Simulation summary

PBEsol ΔSCF on r²SCAN+rVV10 geometries gives a surface N atom (bonded to 5 Ti, and to Si of the adsorbate; 0.3 Å above the adsorbate-free surface's top heavy atom) beside intact adsorbed Si(nPr)(OMe)3 on bare TiN(100) (coverage 0.56 per nm²) (remark: its lab check passed, but had no case like this) a N 1s binding energy (referenced to the Fermi level, calibrated to one measured line) of 397.43 eV and a ΔBE(N 1s) vs. the substrate peak of 0.00 eV.

PBEsol ΔSCF on r²SCAN+rVV10 geometries predicts that an N atom (bonded to N and C, and to Hf of the surface) of intact adsorbed benzotriazole on bare monoclinic HfO2(-111) (coverage 0.76 per nm²) (remark: its lab check passed, but had no case like this; at best metastable, as a reacted form is lower; less sure, as electrons probably drifted into a level that the hole pulls down) has a N 1s core-level binding energy (CLBE, from the surface's pre-adsorption vacuum level, aligned to one measured peak) of 406.11 eV.

PBEsol ΔSCF on r²SCAN+rVV10 geometries gives a surface N atom (bonded to 2 Si, and to Al of the adsorbate; 0.3 Å below the adsorbate-free surface's top heavy atom) beside intact adsorbed AlMe2(OiPr) on bare β-Si3N4(0001) (coverage 0.67 per nm²) (remark: its lab check passed, but had no case like this; the surface is metastable, as it has a lower form; at best metastable, as a reacted form is lower) a N 1s core-level binding energy (CLBE, from the surface's pre-adsorption vacuum level, aligned to one measured peak) of 402.93 eV and a ΔBE(N 1s) vs. the substrate peak of 0.12 eV.

RPBE ΔSCF on r²SCAN+rVV10 geometries predicts that an N atom (bonded to 2 C and Sn; N-C 1.45 Å, N-Sn 2.07 Å) of intact adsorbed Sn(NMe2)4 on distorted, bare (100) slab of cubic TaN (surface coverage 0.65 nm⁻²) (remark: its lab check passed, but had no case like this; the thin slab distorts; the surface is metastable, as it has a lower form; the slab is probably too thin, so it may be 0.4 eV off; at best metastable, as a reacted form is lower; the hole is probably overscreened in this small cell; a charge-transfer final state, so the main line may lie higher) has a N 1s binding energy (referenced to the Fermi level, calibrated to one measured line) of 398.78 eV and a ΔBE(N 1s) vs. the substrate peak of 0.33 eV.

PBEsol ΔSCF on r²SCAN+rVV10 geometries gives an N atom (in H3N2; bonded to 2 H and N, and to Cu of the surface) of the adsorbed product of the step N2H4 → NHNH2* + H* (N2H4 dissociates at a bond to H) on bare Cu(110) (coverage 0.93 per nm²) (remark: the product may have lower forms) a N 1s binding energy (referenced to the Fermi level, calibrated to one measured line) of 400.33 eV.

r²SCAN ΔSCF on r²SCAN+rVV10 geometries predicts that an N atom (bonded to 2 C and Al; accepting an H bond from O; one of 3 alike) of intact adsorbed Al(NMe2)3 on hydroxylated α-Al2O3(0001) surface with 15.3 bridging OH groups per nm² (surface coverage 0.73 nm⁻²) (remark: its lab check passed, but had no case like this) has a N 1s core-level binding energy (CLBE, from the surface's pre-adsorption vacuum level, aligned to one measured peak) of 401.71 eV.

RPBE ΔSCF on r²SCAN+rVV10 geometries predicts that an N atom (bonded to 2 C and Si, and to Si of the surface) of intact adsorbed SiH3(NMe2) on bare NiSi(010), in the setting Pnma, whose b is the shortest axis (coverage 0.89 per nm²) (remark: its lab check passed, but had no case like this; the thin slab distorts; the surface is metastable, as it has a lower form) has a N 1s binding energy (referenced to the Fermi level, calibrated to one measured line) of 400.07 eV.

PBEsol ΔSCF on r²SCAN+rVV10 geometries gives a surface N atom (bonded to 3 Al, and to C of the adsorbate; 0.2 Å above the adsorbate-free surface's top heavy atom) beside intact adsorbed hexafluoroacetylacetone (enol) on pristine AlN(10-10) (surface coverage 1.08 nm⁻²) (remark: its lab check passed, but had no case like this; at best metastable, as a reacted form is lower) a N 1s core-level binding energy (CLBE, from the surface's pre-adsorption vacuum level, aligned to one measured peak) of 402.81 eV and a ΔBE(N 1s) vs. the substrate peak of 1.45 eV.

r²SCAN ΔSCF on r²SCAN+rVV10 geometries predicts that a surface N atom (bonded to 2 H and Si, and to Al of the adsorbate; donating an H bond to N; 0.1 Å below the adsorbate-free surface's top heavy atom) beside intact adsorbed AlEt3 on NH2/H-terminated Si(100)-(2×1) (one of each per dimer, all NH2 on the same side of the dimer row) (surface coverage 0.85 nm⁻²) (remark: its lab check passed, but had no case like this) has a N 1s core-level binding energy (CLBE, from the surface's pre-adsorption vacuum level, aligned to one measured peak) of 403.16 eV.

HSE06 ΔSCF on r²SCAN+rVV10 geometries gives an N atom (bonded to 2 C and Sn, and to Si of the surface) of intact adsorbed Sn(NMe2)4 on low-cristobalite SiO2(101) with surface fluorine at an areal density of 4.9 nm⁻² (surface coverage 0.61 nm⁻²) (remark: its lab check passed, but had no case like this) a N 1s core-level binding energy (CLBE, from the surface's pre-adsorption vacuum level, aligned to one measured peak) of 405.51 eV.

r²SCAN ΔSCF on r²SCAN+rVV10 geometries predicts that an N atom (in a molecule with no bond to the surface; bonded to H, C and N) of intact adsorbed benzotriazole on Ru(0001) surface with a monolayer of hydrogen adsorbed at fcc hollow sites (surface coverage 0.99 nm⁻²) (remark: its lab check passed, but had no case like this; a charge-transfer final state, so the main line may lie higher) has a N 1s binding energy (referenced to the Fermi level, calibrated to one measured line) of 400.67 eV.

PBEsol ΔSCF on r²SCAN+rVV10 geometries predicts that an N atom (bonded to 2 C and Sn; one of 2 alike) of intact adsorbed Sn(NMe2)4 on OH-terminated m-ZrO2(-111) (4.5 bridging OH nm⁻²) (surface coverage 0.75 nm⁻²) (remark: its lab check passed, but had no case like this; a bond of the surface opens) has a N 1s core-level binding energy (CLBE, from the surface's pre-adsorption vacuum level, aligned to one measured peak) of 402.28 eV.

PBEsol ΔSCF on r²SCAN+rVV10 geometries predicts that a surface N atom (bonded to 3 Ga, and to Si of the adsorbate; level with the adsorbate-free surface's top heavy atom; one of 2 alike) beside reacted trisilylamine (split into H7NSi3 (on N) and 2 × H (on Ga)) on pristine GaN(10-10) (surface coverage 1.01 nm⁻²) (remark: its lab check passed, but had no case like this; other products may be lower) has a N 1s core-level binding energy (CLBE, from the surface's pre-adsorption vacuum level, aligned to one measured peak) of 402.67 eV and a ΔBE(N 1s) vs. the substrate peak of 0.59 eV.